Calculated properties

Calculations on InGaZnO4:Al (R3m, 25% substitution on the Ga site, [Al] = 3.1×10²¹ cm⁻³) (non-SOC calculation, crystal with distinct Ga and Zn layers, ordered array of charge-neutral dopants, undoped lattice constants from r2SCAN) with r2SCAN meta-GGA (remark: not checked against measurements) yield a number of free charge carriers in the host bands per impurity atom of 0.00.
Calculations on Rh_2 cluster on the clean NiAl(110) surface (unreacted on the surface) with r2SCAN+rVV10 (remark: this method missed its lab check) yield an energy of the heaped or upright form less the flat-lying form of 2.89 eV.